BuPO3H2 adsorbed on TiN(111), with a full layer of NH in the places of the next N, adsorbed without dissociation, 0.68/nm²
functional: r2SCAN+rVV10
remark: an idealized termination
shortest O-H···N hydrogen bond length, from adsorbate H to acceptor N: 2.01 Å
largest Δr(O–H) upon adsorption: 0.024 Å
largest Δr(P–O) upon adsorption: 0.012 Å

butanal adsorbed on amorphous SiO2 with 2.1 OSiMe3 and 2.1 OH per nm², coverage 0.69 per nm², intact
functional: r2SCAN+rVV10
remark: one small patch, and a learned potential made the glass; the surface is metastable, as it has a lower form; at best metastable, as a reacted form is lower in r2SCAN+rVV10
min. d(H···O), H-bond with surface O-H as the donor: 1.70 Å

SiMe3(OH) adsorbed on β-Si3N4(0001) with 6.0 NH2 and 6.0 NH per nm², adsorbed without dissociation, 0.67/nm²
functional: r2SCAN+rVV10
shortest O-H···N hydrogen bond length, from adsorbate H to acceptor N: 1.70 Å
largest Δr(O–H) upon adsorption: 0.051 Å
largest Δr(Si–C) upon adsorption: 0.011 Å